Relaxed structures from a DFT study of these cases:
- trimethylindium adsorbed on a full inhibitor layer of butanethiol (bound by BuSH → C4H9S* + ½ H2; 5.6 per nm²) on bare TiN(100)
- the reaction [C4H9S]* + InMe3 → Me* + [C4H9S]InMe2 (InMe3 = trimethylindium) at a full inhibitor layer of butanethiol (bound by BuSH → C4H9S* + ½ H2; 5.6 per nm²) on bare TiN(100)
- trimethylindium adsorbed on a full inhibitor layer of butanethiol (bound by BuSH → C4H9S* + ½ H2; 5.6 per nm²), less one molecule per cell, on bare TiN(100)
- the reaction [C4H9S]* + InMe3 → Me* + [C4H9S]InMe2 (InMe3 = trimethylindium) at a full inhibitor layer of butanethiol (bound by BuSH → C4H9S* + ½ H2; 5.6 per nm²), less one molecule per cell, on bare TiN(100)
- the reaction InMe3 → InMe2* + Me* (InMe3 = trimethylindium) at a full inhibitor layer of butanethiol (bound by BuSH → C4H9S* + ½ H2; 5.6 per nm²), less one molecule per cell, on bare TiN(100)
- the reaction InMe3 → C3H8In* + H* (by C-H scission, on the surface's metal atoms; InMe3 = trimethylindium) at a full inhibitor layer of butanethiol (bound by BuSH → C4H9S* + ½ H2; 5.6 per nm²), less one molecule per cell, on bare TiN(100)

They can include metastable forms and reference structures, such as a clean host or a free molecule. Learned potentials proposed many of the starting structures, and made any amorphous part.

A slab (C43H99InN80S10Ti80), relaxed in r2SCAN+rVV10 with the first 80 atoms held:
313
Lattice="13.3585 0 0 0 13.3585 0 0 0 30" pbc="T T F"
N 0 0 6
N 6.679 0 6
Ti 4.676 0.668 6
Ti 11.355 0.668 6
N 2.672 1.336 6
N 9.351 1.336 6
Ti 0.668 2.004 6
Ti 7.347 2.004 6
N 5.343 2.672 6
N 12.023 2.672 6
Ti 3.34 3.34 6
Ti 10.019 3.34 6
N 1.336 4.008 6
N 8.015 4.008 6
Ti 6.011 4.676 6
Ti 12.691 4.676 6
N 4.008 5.343 6
N 10.687 5.343 6
Ti 2.004 6.011 6
Ti 8.683 6.011 6
N 0 6.679 6
N 6.679 6.679 6
Ti 4.676 7.347 6
Ti 11.355 7.347 6
N 2.672 8.015 6
N 9.351 8.015 6
Ti 0.668 8.683 6
Ti 7.347 8.683 6
N 5.343 9.351 6
N 12.023 9.351 6
Ti 3.34 10.019 6
Ti 10.019 10.019 6
N 1.336 10.687 6
N 8.015 10.687 6
Ti 6.011 11.355 6
Ti 12.691 11.355 6
N 4.008 12.023 6
N 10.687 12.023 6
Ti 2.004 12.691 6
Ti 8.683 12.691 6
Ti 0 0 8.112
Ti 6.679 0 8.112
N 4.676 0.668 8.112
N 11.355 0.668 8.112
Ti 2.672 1.336 8.112
Ti 9.351 1.336 8.112
N 0.668 2.004 8.112
N 7.347 2.004 8.112
Ti 5.343 2.672 8.112
Ti 12.023 2.672 8.112
N 3.34 3.34 8.112
N 10.019 3.34 8.112
Ti 1.336 4.008 8.112
Ti 8.015 4.008 8.112
N 6.011 4.676 8.112
N 12.691 4.676 8.112
Ti 4.008 5.343 8.112
Ti 10.687 5.343 8.112
N 2.004 6.011 8.112
N 8.683 6.011 8.112
Ti 0 6.679 8.112
Ti 6.679 6.679 8.112
N 4.676 7.347 8.112
N 11.355 7.347 8.112
Ti 2.672 8.015 8.112
Ti 9.351 8.015 8.112
N 0.668 8.683 8.112
N 7.347 8.683 8.112
Ti 5.343 9.351 8.112
Ti 12.023 9.351 8.112
N 3.34 10.019 8.112
N 10.019 10.019 8.112
Ti 1.336 10.687 8.112
Ti 8.015 10.687 8.112
N 6.011 11.355 8.112
N 12.691 11.355 8.112
Ti 4.008 12.023 8.112
Ti 10.687 12.023 8.112
N 2.004 12.691 8.112
N 8.683 12.691 8.112
Ti 4.667 0.648 10.226
Ti 11.371 0.66 10.226
Ti 7.346 1.993 10.213
Ti 3.314 3.339 10.232
Ti 10.006 3.33 10.236
N 1.327 4.003 10.249
Ti 5.991 4.682 10.227
Ti 12.695 4.675 10.232
Ti 1.986 6.012 10.229
Ti 8.688 6.016 10.217
Ti 11.339 7.339 10.228
Ti 4.676 7.357 10.214
Ti 0.683 8.692 10.224
Ti 7.331 8.676 10.234
Ti 3.336 10.023 10.235
Ti 10.04 10.03 10.224
Ti 12.689 11.348 10.237
Ti 6.031 11.377 10.223
Ti 2.02 12.694 10.223
Ti 8.682 12.676 10.229
N 6.686 0.003 10.255
N 2.672 1.338 10.264
N 9.354 1.325 10.272
Ti 0.674 1.99 10.271
N 5.334 2.668 10.258
N 12.022 2.671 10.268
N 8.002 4.012 10.259
N 3.99 5.35 10.268
N 10.684 5.332 10.261
N 6.677 6.671 10.261
N 13.346 6.687 10.26
N 2.674 8.014 10.266
N 9.343 8.023 10.26
N 12.03 9.339 10.269
N 5.34 9.364 10.268
N 1.337 10.692 10.265
N 8.024 10.673 10.271
N 4.018 12.013 10.291
N 10.691 12.025 10.257
N 0.009 13.35 10.288
N 4.725 7.373 12.24
N 6.087 11.394 12.236
N 2.057 12.705 12.231
N 4.706 0.652 12.272
N 11.391 0.691 12.268
Ti 9.341 1.301 12.321
N 7.36 2.036 12.257
Ti 5.318 2.67 12.268
N 9.946 3.311 12.291
N 3.334 3.366 12.324
Ti 1.333 4 12.322
N 5.918 4.645 12.268
N 12.706 4.697 12.292
Ti 10.688 5.312 12.344
N 1.941 6.005 12.283
N 8.726 6.038 12.256
N 11.278 7.314 12.276
N 7.272 8.646 12.282
N 0.727 8.711 12.273
N 3.289 9.997 12.304
N 10.083 10.044 12.259
N 12.644 11.316 12.288
N 8.67 12.655 12.287
N 0.667 1.976 12.406
Ti 11.991 2.685 12.356
Ti 7.996 4.025 12.351
Ti 3.978 5.382 12.353
Ti 6.679 6.648 12.362
Ti 13.335 6.698 12.357
Ti 2.681 7.999 12.385
Ti 9.339 8.02 12.365
Ti 12.043 9.322 12.367
Ti 5.34 9.371 12.376
Ti 1.352 10.694 12.406
Ti 8.046 10.661 12.367
Ti 4.047 12.02 12.448
Ti 10.699 12.03 12.436
Ti 0.019 13.322 12.38
Ti 6.703 0.021 12.48
Ti 2.677 1.324 12.462
H 0.904 3.101 14.317
H 0.959 4.937 14.474
S 7.522 5.382 14.473
S 3.67 6.966 14.547
S 12.917 7.983 14.522
S 8.948 9.332 14.49
S 5.111 10.81 14.501
S 11.368 3.957 14.634
S 1.121 11.893 14.554
S 10.697 13.053 14.635
S 7.048 0.967 14.682
S 3.49 1.147 14.719
C 1.262 3.969 14.873
H 9.093 3.27 15.043
H 2.332 3.907 15.044
H 5.302 4.623 15.075
H 10.701 7.235 15.133
H 6.763 8.555 15.18
H 3.036 10.129 15.52
H 12.471 10.987 15.532
C 10 3.301 15.65
C 6.27 4.668 15.588
H 1.548 6.566 15.632
C 11.664 7.298 15.651
C 7.747 8.622 15.656
H 8.824 12.046 15.726
H 6.579 3.641 15.8
C 0.161 11.028 15.839
H 1.4 1.509 15.908
H 10.258 2.275 15.911
H 11.967 6.278 15.894
H 8.074 7.601 15.864
H 0.526 10 15.883
C 4.072 10.204 15.863
C 2.59 6.536 15.953
H 10.288 11.133 16.02
C 9.88 12.145 15.984
H 5.385 13.294 16.012
H 4.425 9.194 16.072
C 6.448 0.11 16.172
H 12.284 1.118 16.247
C 2.414 1.229 16.188
H 2.828 5.51 16.236
H 6.937 12.497 16.264
H 2.352 0.204 16.559
In 13.249 3.72 16.593
H 9.411 5.149 16.561
H 5.805 6.501 16.588
H 11.261 9.149 16.672
H 7.261 10.426 16.717
C 9.818 4.182 16.877
C 6.183 5.509 16.854
C 11.557 8.125 16.921
H 2.4 8.443 16.91
C 7.698 9.445 16.933
H 3.744 12.066 16.89
H 2.897 3.186 16.967
C 12.486 1.755 17.108
C 4.191 11.088 17.1
H 13.285 12.737 17.105
H 9.717 0.527 17.226
H 6.286 1.978 17.194
H 7.195 5.658 17.245
C 2.774 7.447 17.154
C 0.329 11.727 17.176
H 4.077 1.958 17.332
C 2.999 2.137 17.266
H 10.797 4.397 17.313
H 8.72 9.632 17.275
H 5.249 11.275 17.307
C 10.07 12.854 17.313
C 6.686 0.978 17.395
H 3.839 7.551 17.386
H 12.551 8.191 17.379
H 1.397 11.841 17.39
H 7.759 1.107 17.549
H 9.565 7.573 17.52
H 11.135 12.925 17.539
H 11.551 1.92 17.647
H 7.931 3.445 17.615
H 4.283 4.819 17.591
H 5.888 8.59 17.715
H 13.16 1.237 17.785
C 5.315 4.896 17.945
C 10.579 7.526 17.926
C 8.953 3.581 17.975
C 6.919 8.758 18.046
H 5.64 3.867 18.133
H 10.798 6.465 18.052
H 0.977 6.779 18.062
H 2.503 10.238 18.13
H 11.958 10.884 18.141
H 9.325 2.579 18.219
H 7.342 7.763 18.221
C 3.551 10.47 18.338
C 13.03 10.992 18.336
H 8.277 12.147 18.264
C 2.023 6.888 18.35
H 0.067 9.972 18.397
H 4.963 0.398 18.548
C 13.004 4.737 18.521
H 12.672 5.772 18.518
H 2.384 5.87 18.54
H 4.032 9.51 18.544
H 9.665 11.121 18.517
C 9.352 12.169 18.465
C 2.368 1.932 18.642
H 1.297 2.136 18.595
C 6.049 0.446 18.673
H 2.458 0.877 18.924
H 6.374 12.775 18.85
H 12.256 4.124 19.027
H 8.616 5.453 19.023
H 0.576 4.672 19.085
H 5.032 6.719 19.088
C 8.956 4.436 19.236
C 5.358 5.688 19.245
H 10.421 9.275 19.212
H 6.529 10.55 19.202
C 10.638 8.207 19.286
C 6.925 9.543 19.349
H 3.146 12.307 19.421
H 2.856 3.871 19.471
H 1.662 8.685 19.524
H 6.372 5.723 19.649
C 2.105 7.694 19.639
C 3.636 11.344 19.58
H 12.897 12.742 19.607
H 9.452 0.563 19.737
H 6.145 2.35 19.713
C 2.983 2.814 19.718
H 9.964 4.515 19.653
H 11.636 8.107 19.724
H 7.939 9.643 19.741
C 13.249 11.708 19.661
H 4.052 2.628 19.825
C 9.63 12.845 19.8
C 6.401 1.301 19.884
H 4.67 11.546 19.859
H 0.951 11.739 19.915
H 8.305 4.017 20.006
H 4.711 5.247 20.006
H 3.138 7.83 19.969
H 9.922 7.767 19.983
H 7.47 1.261 20.093
H 6.315 9.055 20.114
H 10.671 12.708 20.095
H 1.566 7.182 20.439
H 3.152 10.859 20.431
H 12.723 11.214 20.48
H 8.998 12.446 20.596
H 2.512 2.643 20.688
H 5.871 0.97 20.78

A slab (C43H99InN80S10Ti80), relaxed in r2SCAN+rVV10 with the first 80 atoms held:
313
Lattice="13.3585 0 0 0 13.3585 0 0 0 30" pbc="T T F"
N 0 0 6
N 6.679 0 6
Ti 4.676 0.668 6
Ti 11.355 0.668 6
N 2.672 1.336 6
N 9.351 1.336 6
Ti 0.668 2.004 6
Ti 7.347 2.004 6
N 5.343 2.672 6
N 12.023 2.672 6
Ti 3.34 3.34 6
Ti 10.019 3.34 6
N 1.336 4.008 6
N 8.015 4.008 6
Ti 6.011 4.676 6
Ti 12.691 4.676 6
N 4.008 5.343 6
N 10.687 5.343 6
Ti 2.004 6.011 6
Ti 8.683 6.011 6
N 0 6.679 6
N 6.679 6.679 6
Ti 4.676 7.347 6
Ti 11.355 7.347 6
N 2.672 8.015 6
N 9.351 8.015 6
Ti 0.668 8.683 6
Ti 7.347 8.683 6
N 5.343 9.351 6
N 12.023 9.351 6
Ti 3.34 10.019 6
Ti 10.019 10.019 6
N 1.336 10.687 6
N 8.015 10.687 6
Ti 6.011 11.355 6
Ti 12.691 11.355 6
N 4.008 12.023 6
N 10.687 12.023 6
Ti 2.004 12.691 6
Ti 8.683 12.691 6
Ti 0 0 8.112
Ti 6.679 0 8.112
N 4.676 0.668 8.112
N 11.355 0.668 8.112
Ti 2.672 1.336 8.112
Ti 9.351 1.336 8.112
N 0.668 2.004 8.112
N 7.347 2.004 8.112
Ti 5.343 2.672 8.112
Ti 12.023 2.672 8.112
N 3.34 3.34 8.112
N 10.019 3.34 8.112
Ti 1.336 4.008 8.112
Ti 8.015 4.008 8.112
N 6.011 4.676 8.112
N 12.691 4.676 8.112
Ti 4.008 5.343 8.112
Ti 10.687 5.343 8.112
N 2.004 6.011 8.112
N 8.683 6.011 8.112
Ti 0 6.679 8.112
Ti 6.679 6.679 8.112
N 4.676 7.347 8.112
N 11.355 7.347 8.112
Ti 2.672 8.015 8.112
Ti 9.351 8.015 8.112
N 0.668 8.683 8.112
N 7.347 8.683 8.112
Ti 5.343 9.351 8.112
Ti 12.023 9.351 8.112
N 3.34 10.019 8.112
N 10.019 10.019 8.112
Ti 1.336 10.687 8.112
Ti 8.015 10.687 8.112
N 6.011 11.355 8.112
N 12.691 11.355 8.112
Ti 4.008 12.023 8.112
Ti 10.687 12.023 8.112
N 2.004 12.691 8.112
N 8.683 12.691 8.112
Ti 4.694 0.652 10.233
Ti 11.35 0.67 10.226
Ti 0.656 1.995 10.236
Ti 7.331 1.999 10.238
Ti 3.326 3.342 10.212
Ti 5.989 4.66 10.237
Ti 12.664 4.678 10.223
N 10.676 5.345 10.238
Ti 1.985 6.011 10.224
Ti 8.684 6.017 10.225
Ti 4.695 7.357 10.223
Ti 11.34 7.354 10.214
Ti 0.685 8.703 10.207
Ti 7.337 8.672 10.232
Ti 3.349 9.994 10.229
Ti 10.042 10.032 10.22
Ti 12.694 11.34 10.225
Ti 6.034 11.352 10.233
Ti 2.013 12.686 10.212
Ti 8.682 12.678 10.242
N 2.675 1.333 10.259
N 9.344 1.336 10.277
N 5.328 2.659 10.275
N 12.016 2.672 10.266
Ti 10.013 3.34 10.266
N 1.316 4.006 10.253
N 8.002 4.008 10.276
N 3.991 5.351 10.255
N 6.678 6.664 10.271
N 13.348 6.689 10.258
N 2.68 8.001 10.268
N 9.345 8.025 10.26
N 12.032 9.345 10.271
N 5.349 9.352 10.259
N 1.348 10.689 10.258
N 8.026 10.674 10.28
N 4.018 12.009 10.265
N 10.696 12.026 10.258
N 0.001 13.351 10.267
N 6.69 13.351 10.264
N 3.292 3.399 12.236
N 0.735 8.702 12.218
N 2.031 12.723 12.246
N 4.707 0.598 12.276
N 11.364 0.701 12.272
Ti 9.341 1.328 12.315
N 0.693 1.964 12.322
N 7.326 2.035 12.327
Ti 1.275 4.007 12.294
N 5.902 4.632 12.27
N 12.67 4.711 12.295
Ti 10.682 5.361 12.314
N 1.91 5.992 12.275
N 8.713 6.052 12.253
Ti 13.348 6.709 12.333
N 4.724 7.371 12.264
N 11.309 7.352 12.256
N 7.311 8.644 12.285
N 3.332 9.983 12.293
N 10.082 10.05 12.259
Ti 8.04 10.652 12.348
N 12.706 11.316 12.293
N 6.049 11.365 12.311
Ti 4.022 11.998 12.291
N 8.706 12.65 12.297
Ti 0.009 13.329 12.303
Ti 2.664 1.354 12.372
Ti 5.284 2.635 12.371
Ti 12.037 2.671 12.387
N 9.997 3.334 12.394
Ti 7.981 4.012 12.381
Ti 3.981 5.344 12.371
Ti 6.686 6.648 12.376
Ti 2.693 7.974 12.353
Ti 9.354 8.035 12.401
Ti 12.056 9.332 12.394
Ti 1.359 10.688 12.443
Ti 10.709 12.028 12.449
Ti 5.35 9.346 12.476
Ti 6.702 13.35 12.488
H 10.254 4.683 14.265
S 3.625 2.22 14.5
S 7.547 5.325 14.49
H 11.75 5.779 14.484
S 3.682 6.553 14.515
S 13.17 8.235 14.524
S 9.249 9.202 14.581
S 1.642 11.704 14.62
S 7.214 0.643 14.749
S 5.419 10.205 14.729
S 11.113 12.884 14.655
S 12.96 3.252 14.774
C 10.733 5.527 14.771
H 10.075 6.378 14.875
H 0.88 1.269 15.241
H 4.495 0.135 15.358
H 5.44 4.721 15.536
H 2.809 4.613 15.633
H 1.616 5.921 15.608
H 6.661 3.447 15.676
C 6.494 4.525 15.744
C 3.873 0.939 15.762
C 0.187 1.882 15.823
C 2.672 5.69 15.77
H 7.7 11.855 15.769
H 8.699 7.291 15.94
H 7.379 8.444 15.9
H 11.372 10.837 15.888
H 2.887 0.511 15.957
H 12.676 1.26 16.041
H 11.42 7.401 16.02
H 5.16 8.187 16.022
C 8.463 8.355 15.996
H 1.675 9.722 15.977
H 10.055 1.662 16.065
C 12.286 8.053 16.109
H 3.731 9.195 16.113
C 4.824 9.218 16.145
C 1.285 10.732 16.111
C 10.905 11.8 16.098
C 7.181 12.76 16.098
H 8.716 2.789 16.179
H 0.2 10.644 16.216
H 9.837 11.606 16.223
H 6.137 12.477 16.248
H 11.907 9.054 16.325
In 11.084 4.173 16.495
C 9.686 2.533 16.607
H 5.54 1.673 16.895
C 4.464 1.543 17.027
H 1.918 2.407 17.006
C 0.83 2.422 17.106
C 6.924 5.063 17.106
H 8.02 5.082 17.146
H 0.064 6.538 17.134
H 4.056 2.551 17.17
H 0.564 3.475 17.234
C 3.149 6.124 17.154
H 4.244 6.088 17.177
H 6.601 6.107 17.201
C 13.194 7.602 17.245
H 0.789 8.136 17.194
H 2.981 11.471 17.188
H 12.575 12.557 17.215
H 8.862 0.072 17.258
H 2.882 7.173 17.32
C 8.968 8.944 17.306
H 10.056 9.035 17.27
C 1.896 11.419 17.316
H 1.549 12.458 17.347
C 11.492 12.454 17.338
H 11.099 0.115 17.431
H 6.416 9.865 17.434
H 8.588 9.965 17.418
C 7.783 13.326 17.378
H 7.414 0.987 17.535
C 5.325 9.797 17.46
H 4.966 10.825 17.578
H 9.54 2.262 17.656
H 2.883 4.221 18.113
H 4.547 13.054 18.125
H 6.756 3.206 18.153
H 0.681 0.615 18.276
C 4.16 0.711 18.264
H 5.323 4.206 18.271
C 6.417 4.24 18.281
H 1.517 5.293 18.289
C 2.611 5.267 18.292
H 3.075 0.601 18.356
C 0.399 1.669 18.36
H 12.664 1.676 18.414
H 8.997 7.097 18.399
C 11.729 4.63 18.524
H 5.226 7.927 18.521
C 8.587 8.107 18.521
H 11.571 10.661 18.514
H 7.859 11.481 18.5
H 12.703 5.096 18.639
H 11.586 7.319 18.64
C 12.528 7.872 18.591
H 7.5 7.983 18.559
H 12.257 8.93 18.624
H 1.906 9.691 18.583
C 1.553 10.726 18.626
C 11.181 11.678 18.61
C 7.484 12.502 18.627
H 3.8 8.916 18.696
C 4.893 8.962 18.662
H 0.465 10.665 18.731
H 10.098 11.565 18.705
H 6.404 12.404 18.76
H 10.978 5.268 18.994
H 11.728 3.674 19.05
C 4.724 1.316 19.54
H 5.808 1.417 19.478
H 2.072 2.239 19.621
C 0.98 2.253 19.639
C 6.92 4.777 19.614
H 4.317 2.316 19.713
H 8.012 4.752 19.653
H 4.226 5.631 19.694
C 3.137 5.706 19.652
H 3.24 11.496 19.742
H 0.665 3.291 19.773
H 6.611 5.816 19.765
C 0.024 7.555 19.81
H 0.95 8.134 19.799
C 9.09 8.71 19.828
H 10.18 8.764 19.84
C 2.155 11.428 19.835
H 12.839 12.391 19.816
H 9.181 13.223 19.771
H 0.293 6.499 19.858
H 2.871 6.744 19.861
C 11.751 12.332 19.861
H 1.775 12.449 19.93
C 8.1 13.121 19.875
C 5.426 9.497 19.983
H 6.517 9.485 20.001
H 8.715 9.728 19.964
H 11.378 13.353 19.977
H 7.701 0.762 20.059
H 5.111 10.529 20.15
H 4.492 0.703 20.414
H 0.654 1.689 20.516
H 6.54 4.19 20.453
H 2.728 5.089 20.456
H 12.85 7.799 20.732
H 8.773 8.119 20.689
H 5.07 8.9 20.826
H 1.928 10.899 20.764
H 11.482 11.774 20.761
H 7.904 12.516 20.764

A slab (C37H84N80S9Ti80), relaxed in r2SCAN+rVV10 with the first 80 atoms held:
290
Lattice="13.3585 0 0 0 13.3585 0 0 0 30" pbc="T T F"
N 0 0 6
N 6.679 0 6
Ti 4.676 0.668 6
Ti 11.355 0.668 6
N 2.672 1.336 6
N 9.351 1.336 6
Ti 0.668 2.004 6
Ti 7.347 2.004 6
N 5.343 2.672 6
N 12.023 2.672 6
Ti 3.34 3.34 6
Ti 10.019 3.34 6
N 1.336 4.008 6
N 8.015 4.008 6
Ti 6.011 4.676 6
Ti 12.691 4.676 6
N 4.008 5.343 6
N 10.687 5.343 6
Ti 2.004 6.011 6
Ti 8.683 6.011 6
N 0 6.679 6
N 6.679 6.679 6
Ti 4.676 7.347 6
Ti 11.355 7.347 6
N 2.672 8.015 6
N 9.351 8.015 6
Ti 0.668 8.683 6
Ti 7.347 8.683 6
N 5.343 9.351 6
N 12.023 9.351 6
Ti 3.34 10.019 6
Ti 10.019 10.019 6
N 1.336 10.687 6
N 8.015 10.687 6
Ti 6.011 11.355 6
Ti 12.691 11.355 6
N 4.008 12.023 6
N 10.687 12.023 6
Ti 2.004 12.691 6
Ti 8.683 12.691 6
Ti 0 0 8.112
Ti 6.679 0 8.112
N 4.676 0.668 8.112
N 11.355 0.668 8.112
Ti 2.672 1.336 8.112
Ti 9.351 1.336 8.112
N 0.668 2.004 8.112
N 7.347 2.004 8.112
Ti 5.343 2.672 8.112
Ti 12.023 2.672 8.112
N 3.34 3.34 8.112
N 10.019 3.34 8.112
Ti 1.336 4.008 8.112
Ti 8.015 4.008 8.112
N 6.011 4.676 8.112
N 12.691 4.676 8.112
Ti 4.008 5.343 8.112
Ti 10.687 5.343 8.112
N 2.004 6.011 8.112
N 8.683 6.011 8.112
Ti 0 6.679 8.112
Ti 6.679 6.679 8.112
N 4.676 7.347 8.112
N 11.355 7.347 8.112
Ti 2.672 8.015 8.112
Ti 9.351 8.015 8.112
N 0.668 8.683 8.112
N 7.347 8.683 8.112
Ti 5.343 9.351 8.112
Ti 12.023 9.351 8.112
N 3.34 10.019 8.112
N 10.019 10.019 8.112
Ti 1.336 10.687 8.112
Ti 8.015 10.687 8.112
N 6.011 11.355 8.112
N 12.691 11.355 8.112
Ti 4.008 12.023 8.112
Ti 10.687 12.023 8.112
N 2.004 12.691 8.112
N 8.683 12.691 8.112
Ti 4.661 0.664 10.237
Ti 11.356 0.653 10.206
Ti 0.677 1.991 10.218
Ti 7.366 2.014 10.23
N 12.019 2.675 10.235
Ti 3.353 3.35 10.229
Ti 10.002 3.366 10.232
Ti 6.005 4.672 10.244
Ti 12.679 4.697 10.23
N 10.69 5.34 10.238
Ti 1.986 5.997 10.237
Ti 8.708 6.016 10.234
Ti 11.33 7.329 10.241
Ti 4.685 7.35 10.224
Ti 0.672 8.684 10.227
Ti 7.33 8.676 10.239
Ti 3.326 10.009 10.236
Ti 10.034 10.029 10.228
Ti 12.68 11.345 10.229
Ti 6.022 11.364 10.224
Ti 2.018 12.69 10.221
Ti 8.667 12.689 10.234
N 6.674 0.015 10.268
N 2.671 1.344 10.263
N 9.357 1.337 10.27
N 5.349 2.664 10.271
N 1.331 4 10.268
N 8.009 4.022 10.275
N 4.001 5.351 10.267
N 6.685 6.672 10.275
N 13.348 6.687 10.274
N 2.672 8.001 10.269
N 9.342 8.03 10.274
N 12.025 9.338 10.268
N 5.336 9.36 10.267
N 1.33 10.691 10.267
N 8.018 10.68 10.267
N 4.012 12.012 10.268
N 10.679 12.029 10.265
N 0.006 13.344 10.258
N 11.417 0.69 12.227
Ti 12.024 2.671 12.213
N 4.604 0.637 12.287
N 0.603 1.96 12.254
N 7.419 2.045 12.269
N 3.393 3.366 12.28
N 5.94 4.644 12.295
N 1.925 5.971 12.295
N 8.741 6.051 12.265
N 11.291 7.324 12.301
N 4.729 7.379 12.259
N 0.729 8.7 12.252
N 7.273 8.654 12.297
N 3.268 9.984 12.29
N 10.08 10.056 12.253
N 12.626 11.324 12.289
N 6.068 11.392 12.26
N 2.06 12.719 12.258
N 8.62 12.671 12.303
Ti 6.676 0.034 12.376
Ti 9.368 1.327 12.375
Ti 2.649 1.365 12.367
Ti 5.356 2.654 12.373
N 10.014 3.331 12.353
Ti 1.341 3.99 12.369
Ti 8.014 4.04 12.386
N 12.705 4.664 12.355
Ti 3.996 5.359 12.377
Ti 6.679 6.664 12.388
Ti 13.334 6.694 12.357
Ti 2.679 7.987 12.367
Ti 9.34 8.054 12.374
Ti 12.054 9.345 12.384
Ti 5.33 9.374 12.375
Ti 1.333 10.709 12.378
Ti 8.016 10.685 12.373
Ti 4.022 12.006 12.368
Ti 10.675 12.06 12.369
Ti 0.019 13.322 12.357
Ti 10.7 5.338 12.539
S 10.307 0.2 14.503
S 6.225 1.436 14.512
S 2.102 2.761 14.517
S 7.549 5.467 14.518
S 3.604 6.746 14.518
S 12.937 8.28 14.534
S 8.885 9.563 14.499
S 4.906 10.774 14.51
S 0.895 12.123 14.521
C 10.959 5.051 14.643
H 13.229 1.884 14.788
H 11.013 3.976 14.856
H 11.893 5.515 14.971
H 4.03 0.594 15.073
H 2.723 9.937 15.137
H 12.081 11.241 15.089
H 5.376 4.669 15.229
H 10.121 5.455 15.216
H 6.748 8.698 15.23
H 8.134 12.804 15.234
H 1.447 5.943 15.269
H 10.779 7.499 15.261
C 0.685 2.152 15.476
C 4.954 0.778 15.633
C 13.013 11.407 15.642
C 6.351 4.8 15.709
C 2.434 6.047 15.73
C 11.569 8.1 15.716
C 7.706 8.907 15.718
C 3.671 10.098 15.663
C 9.091 12.998 15.731
H 11.16 9.105 15.844
H 0.037 10.423 15.925
H 0.99 1.219 15.955
H 6.716 3.809 15.991
H 13.276 4.091 15.999
H 2.79 5.04 15.964
H 4.038 9.116 15.971
H 5.312 13.166 15.985
H 8.116 7.951 16.057
H 9.453 12.045 16.123
H 8.552 1.603 16.419
H 4.315 2.675 16.408
C 0.199 3.161 16.503
H 7.096 10.803 16.53
H 3.033 11.955 16.527
H 11.601 2.282 16.582
H 5.828 6.671 16.624
H 12.232 13.169 16.591
C 8.93 0.665 16.843
C 4.697 1.725 16.794
H 1.811 7.825 16.758
C 6.247 5.705 16.927
C 7.526 9.862 16.89
C 3.479 11.014 16.863
C 12.756 12.252 16.878
H 12.382 6.539 16.958
C 2.365 6.908 16.984
C 11.964 7.544 17.068
H 1.017 3.411 17.187
H 2.782 0.882 17.282
H 9.913 0.89 17.272
H 5.645 1.945 17.299
C 12.365 2.626 17.289
H 7.254 5.904 17.313
H 3.378 7.218 17.265
H 8.51 10.105 17.312
H 4.459 11.261 17.287
H 0.353 12.556 17.322
H 12.754 8.168 17.503
H 1.633 10.127 17.524
H 11.003 11.145 17.459
H 7.011 13.326 17.518
H 4.391 4.893 17.639
H 10.037 6.772 17.626
H 5.654 9.05 17.568
H 11.399 4.523 17.657
C 3.711 1.146 17.802
C 7.997 0.182 17.947
H 12.676 1.743 17.859
H 0.739 5.815 17.884
C 2.613 10.382 17.946
C 11.941 11.485 17.916
C 5.394 5.092 18.03
C 10.76 7.505 18.006
H 10.252 8.477 17.972
C 6.644 9.271 17.984
H 4.112 0.208 18.2
C 11.765 3.664 18.224
C 1.727 6.187 18.168
H 12.486 10.574 18.197
H 5.808 4.115 18.304
H 7.06 8.309 18.302
H 3.062 9.433 18.256
H 8.368 12.588 18.344
H 2.324 5.3 18.411
H 2.976 3.034 18.574
H 7.525 2.161 18.698
H 10.924 3.256 18.791
C 3.407 2.101 18.947
H 12.509 4.022 18.941
H 6.093 11.162 18.901
H 1.971 12.23 18.894
H 11.07 13.206 18.909
H 4.894 6.955 19.024
C 7.867 1.193 19.077
H 1.009 7.962 19.189
C 6.504 10.191 19.189
C 2.433 11.277 19.165
C 11.643 12.31 19.16
C 5.304 5.972 19.268
C 1.609 7.074 19.4
C 11.136 7.18 19.445
H 4.316 2.357 19.498
H 11.661 6.225 19.509
H 8.831 1.358 19.565
H 3.397 11.502 19.63
H 12.569 12.634 19.643
H 2.699 1.664 19.655
H 6.292 6.13 19.708
H 2.592 7.413 19.736
H 7.476 10.375 19.655
H 7.159 0.861 19.838
H 11.798 7.948 19.854
H 5.847 9.76 19.948
H 1.802 10.801 19.919
H 11.066 11.74 19.892
H 4.665 5.524 20.032
H 10.255 7.122 20.087
H 1.137 6.544 20.23

A molecule (C6H15InS), relaxed in r2SCAN+rVV10:
23
C6H15InS
C 0.718 -0.983 1.99
C 0.476 0.482 2.326
C 1.405 1.44 1.586
C 1.327 1.367 0.066
S -0.328 1.841 -0.576
H 0.498 -1.198 0.941
H 1.759 -1.265 2.168
H 0.088 -1.638 2.594
H 0.607 0.635 3.401
H -0.559 0.747 2.098
H 1.194 2.466 1.902
H 2.444 1.23 1.872
H 1.585 0.37 -0.291
H 2.041 2.064 -0.375
In -1.13 -0.108 -1.728
C -3.121 0.149 -2.508
H -3.19 -0.243 -3.522
H -3.387 1.204 -2.508
H -3.832 -0.393 -1.883
C 0.187 -1.813 -1.867
H 1.206 -1.56 -1.581
H -0.175 -2.608 -1.215
H 0.187 -2.186 -2.891
